DFT results

Li3VS4 (space group I-42m), start: r²SCAN / GW (G0W0 from r2SCAN) / calculated band gap Eg: 3.18 eV
nitrogen dioxide (space group R3m), start: HSE06 / GW (G0W0 from HSE06) / calculated band gap Eg: 3.96 eV
Rb2OHCl (space group P21/m) / HSE06 / calculated band gap Eg: 5.30 eV
Zr3P (space group I-4) / r2SCAN / calculated band gap Eg: 0.00 eV